First-principles data

| crystal | system | method | result |
|---|---|---|---|
| the transition state of the gas-phase ligand exchange WO2Cl2 + SiH2Cl2 → WH(O)2Cl + SiHCl3 | singlet path | ωB97X-D3(BJ) | forming Si–Cl bond length 2.34 Å; Mayer bond order of the forming Si-Cl bond 0.65 |
| the reactant complex of the gas-phase oxidative addition NbHCp2 + SiH2Cl2 → NbH(SiH2Cl)Cp2Cl | triplet | ωB97X-D3(BJ) | silicon–chlorine distance for the bond that the reaction cleaves 2.05 Å; silicon-chlorine bond order from Mayer analysis for the bond that the reaction breaks 1.11; distance between the Nb and Si atoms that become bonded in the reaction 3.98 Å; Nb–Si Mayer BO (bond made in the reaction) 0.07; distance between the Nb and Cl atoms that become bonded in the reaction 3.77 Å; Nb–Cl Mayer BO (bond made in the reaction) 0.04 |
| gas-phase proton-transfer reaction SiHCl2I + HI → SiHClI2 + HCl | - | ωB97X-D3(BJ) | length of the first reactant's silicon–chlorine bond undergoing reaction 2.03 Å; Si–Cl Mayer bond order in the first reactant (reacting bond) 1.22; Hirshfeld partial charge on the Si atom of the first reactant 0.30 e; length of the hydrogen–iodine bond that reacts in the second reactant 1.61 Å; Mayer bond order (MBO) of the reactive H–I bond in the second reactant 0.99 |
| post-reaction complex of the ligand exchange InCl3 + SiF4 → InCl2F + SiClF3 in the gas phase | singlet | ωB97X-D3(BJ) | distance between the Si and Cl atoms that become bonded in the reaction 1.98 Å; Si–Cl Mayer BO (bond made in the reaction) 1.33 |